Calculated properties

formula & space group & functional & density [g/cm³] & measured \\
\hline
PdO$_2$ & Pbcn, #60 & r²SCAN+U & 7.33 & PdO2 (rutile, P42/mnm): density 7.44 g/cm³ (powder, pycnometric) \\